DFT results

We ran r²SCAN on the Ti_i defect in B-Ta2O5 (remark: this charge state isn't settled) and found that its net atomic charge of Ti from Bader analysis, defect charge state +2 is 1.93 e, its net atomic charge of Ti from Bader analysis, defect charge state +1 is 1.83 e and its net atomic charge of Ti from Bader analysis, defect charge state 0 is 1.74 e.
We ran rev-vdW-DF2 on the SiCl* ⟶ Cl* + Si* dissociation on the Si-terminated (111) facet of CoSi2 (remark: not checked against measurements) and found that its reaction energy E_rxn, non-interacting separate adsorbates is 0.26 eV.
We ran r2SCAN-D4//ωB97X-D3(BJ) on the gas-phase dissociation SnCl3(OiPr) → SnCl2(OiPr) + Cl (remark: not checked against measurements) and found that its bond dissociation energy at 0 K is 3.49 eV.
We ran r²SCAN on a nearest-neighbor B_Mg–H_i pair in MgO (charge +2, Cs symmetry, local vibrational mode: the highest of 7, mainly a stretch of O-H) and found that its deuterium isotopic shift Δν in the harmonic approximation (D substituted for the defect H) is -966.4 cm-1, its harmonic H/D frequency ratio with the defect's H replaced by D is 1.374 and its change in harmonic vibrational frequency on ¹⁸O labelling of one ¹⁶O lying 0.97 Å from the H of the defect is -11.5 cm-1.
We ran optB88-vdW//rev-vdW-DF2 on *Ru(CO)2 → *Ru(CO) + *CO on Ru(0001) (CO precoverage 7.9 nm⁻²) (1.02 nm² surface supercell) (remark: the same calculation in rev-vdW-DF2 missed its lab check on clean surfaces' barriers; the barrier may be too high, as the path starts above the reactants' lowest state) and found that its TS energy shift, covered minus clean surface, gas-referenced is 1.61 eV.
When wurtzite GaN with Mg on 16.7% of the cation sites and Ti on 16.7% of the cation sites ((0001) film at 0% biaxial strain, one quasi-random Ga32Mg8Ti8N48 cell) is calculated with LDA (remark: not checked against measurements), the thickness-mode electromechanical coupling coefficient kt² is 4.3 %.
When rutile TiO2 ((111) film strained 25% of the way to the lattice of SnO2, space group C2, the ideal rutile cell's axes a ≤ b) is calculated with r2SCAN+rVV10 (remark: this method missed its lab check; its symmetry isn't settled; r2SCAN+rVV10 missed a lab check of how strain shifts anatase's soft mode; undoped rutile TiO2 comes out much too soft), the soft TO mode frequency for E ∥ a is 71 cm-1, the soft-mode frequency along the b axis is 71 cm-1, the wavenumber of the soft transverse optical phonon polarised along c is 71 cm-1, the soft-mode fraction of the ionic dielectric constant along a is 0.27, the proportion of the ionic dielectric response along b arising from the soft phonon is 0.27 and the fraction of the c-axis ionic permittivity due to the soft mode is 0.32.
When As on B's site in free-standing monolayer h-BN is calculated with r2SCAN+rVV10, the stable charge state at midgap Fermi level is 0.00 e.
We ran HSE06 on r2SCAN geometries on an O atom (bonded to 1 In, 1 Ga and 2 Zn; 2.98 Å from the defect) at an O vacancy holding one H (charge +1; as H on metal; the missing O was bonded to 2 Ga and 1 Zn; nearest metals Ga at 1.8 Å, Zn at 2.0 Å, Ga at 2.8 Å, In at 2.9 Å and In at 3.4 Å) in InGaZnO4 with an amorphous structure (remark: such values missed their lab check; a learned potential made the glass; includes a lasting rearrangement of the glass) and found that its ¹⁷O C_Q is -3.57 MHz.
When the reaction Mo(C6H6)2 → C12H11Mo* + H* (by C-H scission) at a full inhibitor layer of acetylacetone (enol) (bound by Hacac → C5H7O2* + ½ H2; 3.3 per nm²) on clean Mo(110) surface (1.54 nm² surface unit cell) is calculated with optB88-vdW//r2SCAN+rVV10 (remark: not checked against measurements; a spectator ligand has slipped on or left its metal), the E_TS − E_IS, with the adsorbed state as initial state (IS) is 3.24 eV.
When Y,Gd-codoped polar orthorhombic (Pca2_1) HfO2 with Y on 3.12% and Gd on 3.12% of the cation sites and compensating vacancies on 1.56% of the O sites (no applied stress, Hf30YGdO63 quasirandom supercell (one configuration), homogeneous reversal via polar-spacer layer interchange) is calculated with HSE06 on r2SCAN+rVV10 geometries (remark: not checked against measurements; may be too low, as this method's own top may lie elsewhere; another path to the same state is lower), the polarization reversal barrier is 52.1 meV per formula unit.
We ran HSE06 on Pd2Ta in Immm, #71 (r²SCAN geometry, a < b < c setting) and found that its ballistic conductance per unit area across the (001) plane is 0.497 ×10¹⁵ S/m², its ballistic conductance per unit area across the (100) plane is 0.902 ×10¹⁵ S/m², its ballistic conductance per unit area across the (010) plane is 0.880 ×10¹⁵ S/m², its ballistic conductance per unit area across the (110) plane is 0.888 ×10¹⁵ S/m², its ballistic conductance per unit area across the (101) plane is 0.887 ×10¹⁵ S/m² and its ballistic conductance per unit area across the (011) plane is 0.830 ×10¹⁵ S/m².
We ran r2SCAN+rVV10 on the reaction O-H* + SiMe3Cl → O-SiMe2Cl* + CH4 (first ligand exchange) on OH-terminated α-cristobalite SiO2(101), 4.9 single SiOH/nm² (surface cell area 1.63 nm²) and found that its zero-point correction to E_ads before reaction is 0.03 eV.
When the intermediate in the aqueous cleavage of the Zr-N bond of Zr(OH)3-NHZr(OH)3 (a cluster model of the oxidised surface of a nitride of Zr) by HCl (3 further explicit waters, etchant at 1 mol/L, its parts already together, a path on which the metal first binds the new group; at this point: with the bond whole and a new group other than water on the metal) is calculated with B3LYP-D4/C-PCM, the interatomic distance r(Zr-N) for the bond to the departing group is 2.259 Å, the internuclear separation R(Zr–Cl) of the new bond is 2.576 Å and the entering group–reaction centre–leaving group bond angle is 169 deg.
We ran ωB97M-V//ωB97X-D3(BJ) on gaseous ZnEt2(AsH3) (name: (arsine)diethylzinc) (remark: not checked against measurements) and found that its vertical ionization energy is 8.37 eV and its adiabatic ionization energy (AIE) is 7.61 eV.
We ran r²SCAN on an In atom (bonded to 6 O; 3.40 Å from the defect) at interstitial H (charge -1; as a hydroxyl; nearest metals Zn at 2.3 Å, Zn at 2.4 Å, Zn at 2.5 Å, In at 2.8 Å and Zn at 3.0 Å) in amorphous In-Zn-O with In:Zn = 1:2 (remark: such values missed their lab check, which had only other elements; a learned potential made the glass; metals trap two of the electrons, and in HSE06 such forms are almost never as stable as charge +1) and found that its indium-115 quadrupolar coupling C_Q is 266 MHz and its asymmetry parameter η of the electric field gradient tensor is 0.56.